Calculated properties

At the HSE06 level, the (100) surface of marcasite FeS2 [Pnnm] (11.0 Å film) shows a calculated band-gap energy of 0.00 eV.